Calculated properties

compound  case  theory  distance between the strontium and sulfur atoms [Å]
gaseous SrS⁺  doublet, cation of: strontium monosulfide  ωB97X-D3(BJ)  2.566